Within HSE06 on r²SCAN+rVV10 geometries, a free-standing (101) film of 8 cation layers cut from polar orthorhombic (Pca21) HfO2 (polar axis c, in-plane lattice relaxed, with areas as cut, with 1 × (OH⁻ added on the positive face and H⁺ added on the negative face) per 36 Å² cell) (remark: not checked against measurements) is found to have a surface energy σ (mean of both faces, relative to the crystal and free H2O at 0 K) of 1.2 J m⁻², an E_rel w.r.t. monoclinic P21/c bulk and H2O(g) at 0 K of 403.9 meV per cation and a total energy of the corresponding bulk phase relative to the bulk m-phase (P21/c) of 72.4 meV per cation.